Computed values

Q: What does GGA-PBEsol give for tetragonal Hf3 N4 Ta4 Zr1 (space group I4mm, No. 107)?
A: The longitudinal wave velocity of the polycrystalline aggregate is 5.240 km/s, the v$_t$ (polycrystal) is 2.807 km/s and the θ$_D$ from elastic constants is 387.9 K.

Task: estimate the HSE06 result for orthorhombic Pb6 S2 Se3 Te1 (space group Amm2, No. 38).
Answer: volume 29.6 Å^3/atom

Task: estimate the r²SCAN result for trigonal Al5 In1 Sb6 (space group P3m1, No. 156).
Answer: calculated density 4.468 g/cm^3, average nearest-neighbor distance ⟨d$_{NN}$⟩ 2.690 Å, cell parameter a 4.396 Å, c-axis length 21.77 Å and average distance from the Al site to its 4 nearest neighbors 2.687 Å

Q: What does GGA-PBEsol give for Cs2Sr2PBi (space group P4mm)?
A: The bulk elastic modulus is 17 GPa.